Simulation summary

4H-SiC in P63mc, Mo on Si's site, on the quasi-cubic site of Si, net spin 1 μB at charge +1 and 2 μB at charge 0 by r2SCAN meta-GGA → mass-weighted displacement ΔQ between charge states +1 and 0 0.58 amu^½ Å, maximum ionic displacement between the +1 and 0 charge states 0.05 Å
GaN, B-vacancy pair (BGa–VGa), μ_tot(q = -1) = 2 μB, μ_tot(q = -2) = 1 μB by HSE06 hybrid DFT → mass-weighted displacement ΔQ between charge states -1 and -2 1.66 amu^½ Å, maximum ionic displacement between the -1 and -2 charge states 0.10 Å
o-HfO2 in Pca2_1, O monovacancy (VO), at the O site with 4 Hf neighbors (average distance 2.18 Å), spin moment 1 μB in the -1 charge state and 0 μB in the -2 charge state by HSE06 hybrid DFT → mass-weighted displacement ΔQ between charge states -1 and -2 2.53 amu^½ Å, maximum ionic displacement between the -1 and -2 charge states 0.13 Å
alpha-quartz O2Si in P3_221, Ag interstitial (Ag(i)), μ_tot(q = +1) = 0 μB, μ_tot(q = 0) = 1 μB by r2SCAN meta-GGA (remark: one charge is never the lowest (negative U)) → mass-weighted displacement ΔQ between charge states +1 and 0 11.86 amu^½ Å, maximum ionic displacement between the +1 and 0 charge states 0.97 Å
sapphire (Al2O3), Co interstitial (Co(i)), μ_tot(q = +1) = 2 μB, μ_tot(q = 0) = 1 μB by HSE06 hybrid DFT (remark: one charge is never the lowest (negative U)) → mass-weighted displacement ΔQ between charge states +1 and 0 4.64 amu^½ Å, maximum ionic displacement between the +1 and 0 charge states 0.51 Å
beta-N4Si3 in P6_3/m, interstitial N (N(i)), total magnetic moment 0 μB for q = -1 and 1 μB for q = -2, metastable configuration at q = -1 by HSE06 hybrid DFT (remark: one charge is never the lowest (negative U)) → mass-weighted displacement ΔQ between charge states -1 and -2 2.19 amu^½ Å, maximum ionic displacement between the -1 and -2 charge states 0.33 Å
Si, substitutional Be (BeSi), μ_tot(q = -1) = 1 μB, μ_tot(q = -2) = 0 μB by HSE06 hybrid DFT → mass-weighted displacement ΔQ between charge states -1 and -2 1.06 amu^½ Å, maximum ionic displacement between the -1 and -2 charge states 0.10 Å
monoclinic O2Zr, F interstitial (F(i)), total magnetic moment 1 μB for q = 0 and 0 μB for q = -1, metastable configuration at q = -1 by DD-r²SCAN → mass-weighted displacement ΔQ between charge states 0 and -1 3.43 amu^½ Å, maximum ionic displacement between the 0 and -1 charge states 0.33 Å
GaInO4Zn in P2/m, Ir on the Ga site (IrGa), ordered cations, spin moment of 1 μB in the +3 charge state and 0 μB in the +2 charge state by HISS → mass-weighted displacement ΔQ between charge states +3 and +2 2.19 amu^½ Å, maximum ionic displacement between the +3 and +2 charge states 0.11 Å
interstitial H near the interface of amorphous Al2O3 on amorphous In3GaZn2O8, 3.3 Å into the amorphous In3GaZn2O8 from interface 2, bonded to 1 O at charge +1, bonded to 1 In + 1 Zn at charge -1 by HSE06 hybrid DFT (remark: one site in one model; one charge is only metastable; the glass itself may hold the carrier; this method missed its lab check; includes rebonding) → mass-weighted displacement ΔQ between charge states +1 and -1 18.2 amu^½ Å